Relaxed structures from a DFT study of the reaction Si2H6 → SiH3* + SiH3* (dissociative adsorption) on bare monoclinic HfO2(-111)

They can include metastable forms, forms that only their symmetry keeps from distorting, and reference structures, such as a clean host or a free molecule. Many lattices were held, and may come from another functional. Learned potentials proposed many of the starting structures, and made any amorphous part.

A slab (6 H, 36 Hf, 72 O and 2 Si atoms), relaxed in r2SCAN+rVV10 with the first 36 atoms held:
116
Lattice="11.8704 0 0 -4.9449 11.0328 0 0 0 25" pbc="T T F"
O 7.924 3.174 6
O 2.319 6.852 6
O -3.286 10.529 6
O 10.59 0.416 6.448
O 4.985 4.093 6.448
O -0.62 7.771 6.448
O 4.385 0.5 6.553
O -1.22 4.177 6.553
O 5.045 7.855 6.553
O 8.164 0.628 6.949
Hf 9.442 2.306 6.904
O 2.559 4.306 6.949
Hf 3.837 5.984 6.904
O -3.046 7.983 6.949
Hf -1.768 9.662 6.904
O 1.771 1.988 7.136
O 8.036 5.665 7.136
O 2.431 9.343 7.136
Hf 3.79 2.556 7.16
Hf -1.815 6.234 7.16
Hf 4.451 9.911 7.16
Hf 6.25 0.095 7.445
Hf 0.579 0.316 7.425
Hf 0.645 3.773 7.445
Hf 6.844 3.994 7.425
Hf 6.91 7.45 7.445
Hf 1.239 7.671 7.425
O 5.826 2.098 7.943
O 0.221 5.776 7.943
O 6.486 9.454 7.943
O -0.571 2.208 8.154
O 5.695 5.886 8.154
O 0.09 9.564 8.154
O 8.513 3.06 8.492
O 2.908 6.738 8.492
O -2.697 10.416 8.492
O 3.738 2.897 9.131
O -1.866 6.572 9.131
O 4.399 10.25 9.13
O 6.635 0.183 9.497
O 1.031 3.86 9.498
O 7.296 7.539 9.498
O 0.228 0.263 9.73
O 6.493 3.943 9.732
O 0.888 7.619 9.73
Hf 5.483 2.028 10.034
Hf -0.118 5.702 10.029
Hf 6.147 9.381 10.03
O 4.214 0.429 10.19
O -1.39 4.108 10.192
O 4.872 7.787 10.185
Hf -0.284 2.244 10.271
Hf 5.976 5.924 10.278
Hf 0.375 9.6 10.27
Hf 8.539 3.535 10.494
Hf 2.934 7.218 10.498
Hf -2.672 10.894 10.5
O 9.644 1.673 10.577
O 4.037 5.353 10.585
O -1.567 9.03 10.578
Hf 8.372 0.079 10.738
Hf 2.771 3.752 10.747
Hf -2.837 7.438 10.738
O 1.759 1.839 11.041
O 8.027 5.518 11.039
O 2.419 9.198 11.039
O 7.225 1.92 11.268
O 1.618 5.599 11.272
O -3.99 9.274 11.276
O 4.503 2.873 11.643
O -1.092 6.562 11.639
O 5.174 10.237 11.642
O -0.257 2.725 12.278
O 6.012 6.43 12.279
O 0.403 10.088 12.277
O 8.833 3.579 12.614
O 3.222 7.263 12.62
O -2.389 10.927 12.617
O 8.032 0.011 12.824
O 2.424 3.68 12.836
O -3.174 7.361 12.827
Hf 1.41 1.787 13.339
Hf 7.604 2.011 13.318
Hf 7.689 5.456 13.299
Hf 2 5.691 13.316
Hf 2.067 9.15 13.335
Hf -3.603 9.363 13.328
O 6.474 3.802 13.534
O 0.214 0.114 13.62
Hf 4.459 3.231 13.633
Hf -1.143 6.905 13.609
O 0.875 7.475 13.617
Hf 5.122 10.588 13.611
O 5.702 1.484 13.846
O 0.089 5.159 13.835
Hf -1.189 3.478 13.867
Hf 5.062 7.164 13.883
O 6.36 8.83 13.869
Hf -0.531 10.838 13.868
O 9.472 1.607 14.215
O 3.866 5.291 14.187
O -1.74 8.962 14.222
O 3.266 1.673 14.318
O -2.338 5.362 14.315
O 3.926 9.054 14.306
O 0.327 2.602 14.772
O 6.604 6.235 14.765
O 0.986 9.961 14.77
H 4.941 3.533 15.931
H 4.566 7.071 16.186
H 7.286 3.882 16.366
Si 5.922 4.172 16.868
Si 5.482 6.443 17.197
H 6.705 7.258 17.338
H 5.726 3.421 18.136
H 4.697 6.582 18.458

A slab (6 H, 36 Hf, 72 O and 2 Si atoms), relaxed in r2SCAN+rVV10 with the first 36 atoms held:
116
Lattice="11.8704 0 0 -4.9449 11.0328 0 0 0 25" pbc="T T F"
O 7.925 3.174 6
O 2.319 6.852 6
O -3.286 10.529 6
O 10.59 0.415 6.448
O 4.985 4.093 6.448
O -0.62 7.771 6.448
O 4.385 0.5 6.553
O -1.22 4.177 6.553
O 5.045 7.855 6.553
O 8.164 0.628 6.949
Hf 9.442 2.306 6.904
O 2.559 4.306 6.949
Hf 3.837 5.984 6.904
O -3.046 7.983 6.949
Hf -1.768 9.662 6.904
O 1.771 1.988 7.136
O 8.036 5.665 7.136
O 2.431 9.343 7.136
Hf 3.791 2.556 7.16
Hf -1.815 6.234 7.16
Hf 4.451 9.911 7.16
Hf 6.25 0.095 7.445
Hf 0.579 0.316 7.425
Hf 0.645 3.773 7.445
Hf 6.844 3.994 7.425
Hf 6.91 7.45 7.445
Hf 1.239 7.671 7.425
O 5.826 2.099 7.943
O 0.221 5.776 7.943
O 6.486 9.454 7.943
O -0.571 2.208 8.154
O 5.695 5.886 8.154
O 0.089 9.564 8.154
O 8.513 3.061 8.492
O 2.908 6.738 8.492
O -2.697 10.416 8.492
O 3.734 2.91 9.132
O -1.867 6.583 9.121
O 4.4 10.245 9.131
O 6.639 0.186 9.496
O 1.034 3.852 9.498
O 7.292 7.536 9.502
O 0.234 0.27 9.727
O 6.498 3.952 9.728
O 0.881 7.622 9.729
Hf 5.478 2.035 10.023
Hf -0.102 5.698 10.035
Hf 6.146 9.38 10.028
O 4.209 0.435 10.161
O -1.388 4.101 10.166
O 4.876 7.783 10.226
Hf -0.28 2.248 10.271
Hf 5.965 5.935 10.298
Hf 0.381 9.605 10.27
Hf 8.548 3.524 10.468
Hf 2.911 7.195 10.505
Hf -2.669 10.907 10.498
O 9.645 1.673 10.573
O 4.042 5.354 10.574
O -1.557 9.033 10.598
Hf 8.369 0.078 10.738
Hf -2.83 7.45 10.719
Hf 2.754 3.78 10.77
O 8.028 5.511 11.039
O 2.429 9.189 11.035
O 1.764 1.849 11.056
O 7.228 1.932 11.268
O 1.623 5.603 11.264
O -3.987 9.283 11.272
O 4.516 2.888 11.634
O -1.152 6.502 11.614
O 5.19 10.254 11.635
O 0.441 10.184 12.246
O -0.25 2.749 12.279
O 6.034 6.376 12.347
O 8.847 3.599 12.592
O 3.269 7.241 12.631
O -2.386 10.935 12.611
O 8.046 0.019 12.817
O -3.183 7.36 12.817
O 2.418 3.703 12.864
Hf 7.755 5.396 13.194
Hf 1.434 1.799 13.335
Hf 7.63 2.009 13.319
O 0.814 7.517 13.292
Hf 2.058 9.148 13.311
Hf -3.601 9.361 13.322
Hf 2.033 5.723 13.461
O 0.23 0.115 13.627
Hf 4.501 3.214 13.597
O 6.542 3.805 13.647
Hf -1.135 6.932 13.566
Hf 5.142 10.605 13.597
Hf -0.523 10.845 13.849
O 5.743 1.477 13.866
Hf -1.155 3.499 13.877
O 0.09 5.208 13.887
Hf 4.965 7.191 13.893
O 6.364 8.804 13.882
O 4.077 5.19 14.061
O 9.497 1.625 14.199
O -1.709 8.969 14.166
O 3.289 1.672 14.308
O -2.361 5.371 14.308
O 3.94 9.085 14.253
O 0.967 9.913 14.75
O 0.346 2.616 14.772
O 6.721 6.29 14.871
H 4.289 7.064 15.943
Si 2.786 6.697 16.03
H -3.36 7.749 15.989
Si 7.435 6.758 16.279
H 2.939 5.482 16.893
H 2.312 7.792 16.928
H 8.025 5.597 16.982
H 6.43 7.416 17.145

A slab (6 H, 36 Hf, 72 O and 2 Si atoms), relaxed in r2SCAN+rVV10 with the first 36 atoms held:
116
Lattice="11.8704 0 0 -4.9449 11.0328 0 0 0 25" pbc="T T F"
O 7.925 3.174 6
O 2.319 6.852 6
O -3.286 10.529 6
O 10.59 0.415 6.448
O 4.985 4.093 6.448
O -0.62 7.771 6.448
O 4.385 0.5 6.553
O -1.22 4.177 6.553
O 5.045 7.855 6.553
O 8.164 0.628 6.949
Hf 9.442 2.306 6.904
O 2.559 4.306 6.949
Hf 3.837 5.984 6.904
O -3.046 7.983 6.949
Hf -1.768 9.662 6.904
O 1.771 1.988 7.136
O 8.036 5.665 7.136
O 2.431 9.343 7.136
Hf 3.791 2.556 7.16
Hf -1.815 6.234 7.16
Hf 4.451 9.911 7.16
Hf 6.25 0.095 7.445
Hf 0.579 0.316 7.425
Hf 0.645 3.773 7.445
Hf 6.844 3.994 7.425
Hf 6.91 7.45 7.445
Hf 1.239 7.671 7.425
O 5.826 2.099 7.943
O 0.221 5.776 7.943
O 6.486 9.454 7.943
O -0.571 2.208 8.154
O 5.695 5.886 8.154
O 0.089 9.564 8.154
O 8.513 3.061 8.492
O 2.908 6.738 8.492
O -2.697 10.416 8.492
O 3.734 2.91 9.133
O -1.866 6.583 9.121
O 4.4 10.245 9.131
O 6.639 0.186 9.496
O 1.034 3.853 9.498
O 7.292 7.537 9.501
O 0.234 0.27 9.727
O 6.498 3.951 9.728
O 0.881 7.621 9.729
Hf 5.478 2.035 10.023
Hf -0.103 5.699 10.036
Hf 6.146 9.38 10.028
O 4.209 0.435 10.161
O -1.388 4.101 10.165
O 4.877 7.783 10.225
Hf -0.28 2.248 10.271
Hf 5.964 5.935 10.299
Hf 0.381 9.604 10.271
Hf 8.548 3.523 10.468
Hf 2.911 7.195 10.507
Hf -2.669 10.907 10.497
O 9.645 1.672 10.574
O 4.042 5.354 10.574
O -1.557 9.033 10.6
Hf 8.369 0.077 10.738
Hf -2.83 7.45 10.718
Hf 2.754 3.78 10.77
O 8.026 5.511 11.038
O 2.428 9.189 11.037
O 1.763 1.849 11.056
O 7.228 1.932 11.269
O 1.624 5.603 11.265
O -3.987 9.284 11.27
O 4.516 2.888 11.634
O -1.153 6.5 11.615
O 5.189 10.251 11.635
O 0.44 10.183 12.247
O -0.248 2.754 12.279
O 6.034 6.38 12.347
O 8.847 3.598 12.591
O 3.271 7.242 12.633
O -2.383 10.935 12.61
O 8.046 0.019 12.818
O -3.182 7.361 12.816
O 2.42 3.705 12.865
Hf 7.756 5.397 13.192
Hf 1.435 1.801 13.336
Hf 7.63 2.009 13.32
O 0.813 7.518 13.287
Hf 2.058 9.149 13.312
Hf -3.602 9.363 13.318
Hf 2.034 5.725 13.461
O 0.23 0.118 13.618
Hf 4.501 3.216 13.598
O 6.542 3.805 13.646
Hf -1.136 6.933 13.568
Hf 5.142 10.606 13.596
Hf -0.524 10.846 13.85
O 5.742 1.476 13.867
Hf -1.155 3.501 13.876
O 0.092 5.21 13.892
Hf 4.968 7.193 13.896
O 6.367 8.807 13.887
O 4.077 5.192 14.064
O 9.498 1.625 14.198
O -1.719 8.967 14.174
O 3.289 1.673 14.309
O -2.36 5.369 14.306
O 3.941 9.087 14.254
O 0.346 2.616 14.771
O 0.965 9.912 14.751
O 6.722 6.287 14.868
H 4.287 7.075 15.946
Si 2.785 6.703 16.03
H -3.328 7.57 16.144
Si 7.417 6.612 16.326
H 7.93 5.368 16.947
H 2.934 5.486 16.89
H 2.307 7.796 16.926
H 6.415 7.239 17.218

A slab (6 H, 36 Hf, 72 O and 2 Si atoms), relaxed in r2SCAN+rVV10 with the first 36 atoms held:
116
Lattice="11.8704 0 0 -4.9449 11.0328 0 0 0 25" pbc="T T F"
O 7.924 3.174 6
O 2.319 6.852 6
O -3.286 10.529 6
O 10.59 0.416 6.448
O 4.985 4.093 6.448
O -0.62 7.771 6.448
O 4.385 0.5 6.553
O -1.22 4.177 6.553
O 5.045 7.855 6.553
O 8.164 0.628 6.949
Hf 9.442 2.306 6.904
O 2.559 4.306 6.949
Hf 3.837 5.984 6.904
O -3.046 7.983 6.949
Hf -1.768 9.662 6.904
O 1.771 1.988 7.136
O 8.036 5.665 7.136
O 2.431 9.343 7.136
Hf 3.79 2.556 7.16
Hf -1.815 6.234 7.16
Hf 4.451 9.911 7.16
Hf 6.25 0.095 7.445
Hf 0.579 0.316 7.425
Hf 0.645 3.773 7.445
Hf 6.844 3.994 7.425
Hf 6.91 7.45 7.445
Hf 1.239 7.671 7.425
O 5.826 2.098 7.943
O 0.221 5.776 7.943
O 6.486 9.454 7.943
O -0.571 2.208 8.154
O 5.695 5.886 8.154
O 0.09 9.564 8.154
O 8.513 3.06 8.492
O 2.908 6.738 8.492
O -2.697 10.416 8.492
O 3.736 2.876 9.13
O -1.872 6.578 9.131
O 4.398 10.248 9.128
O 6.63 0.179 9.504
O 1.031 3.86 9.495
O 7.298 7.538 9.501
O 0.225 0.261 9.729
O 6.495 3.94 9.726
O 0.892 7.629 9.732
Hf 5.488 2.023 10.029
Hf -0.125 5.709 10.022
Hf 6.157 9.379 10.038
O 4.218 0.426 10.248
O -1.392 4.109 10.182
O 4.882 7.78 10.192
Hf -0.283 2.245 10.267
Hf 5.985 5.919 10.272
Hf 0.361 9.607 10.313
Hf 8.539 3.543 10.499
Hf 2.94 7.201 10.471
Hf -2.686 10.874 10.506
O 9.646 1.675 10.581
O 4.034 5.349 10.558
O -1.575 9.031 10.564
Hf 8.378 0.091 10.729
Hf 2.765 3.757 10.732
Hf -2.849 7.445 10.76
O 1.763 1.83 11.038
O 8.026 5.516 11.04
O 2.437 9.187 11.041
O 7.221 1.92 11.278
O 1.619 5.612 11.262
O -3.984 9.284 11.294
O 4.533 2.909 11.629
O -1.094 6.565 11.625
O 5.147 10.224 11.625
O -0.249 2.761 12.26
O 5.989 6.365 12.285
O 0.42 9.997 12.348
O 8.819 3.568 12.613
O 3.226 7.267 12.596
O -2.368 10.932 12.662
O 2.429 3.701 12.799
O -3.219 7.343 12.839
O 3.08 11.026 12.823
Hf 2.126 9.066 13.205
Hf 1.389 1.799 13.315
Hf 7.606 1.995 13.33
Hf 7.687 5.458 13.341
Hf 2.011 5.68 13.319
Hf -3.578 9.354 13.419
O 0.188 0.127 13.489
Hf 4.478 3.265 13.591
O 6.496 3.78 13.641
Hf -1.118 6.874 13.589
Hf 5.126 10.584 13.589
O 0.926 7.465 13.682
O 0.12 5.132 13.822
O 6.337 8.835 13.809
O 5.699 1.454 13.888
Hf -1.197 3.474 13.86
Hf 5.094 7.154 13.875
Hf -0.655 10.911 13.912
O -1.577 8.841 13.989
O 9.488 1.602 14.185
O 3.27 1.767 14.239
O 3.873 5.291 14.209
O -2.325 5.337 14.314
O 3.902 9.039 14.318
O 0.314 2.579 14.76
O 6.602 6.282 14.774
O 1.101 9.973 14.864
H -3.541 9.746 15.528
H 7.798 0.364 16.076
Si -2.218 10.291 16.164
Si 1.752 10.417 16.308
H -1.822 9.038 16.879
H 2.29 9.241 17.029
H 5.658 0.05 17.131
H 2.075 0.12 17.202
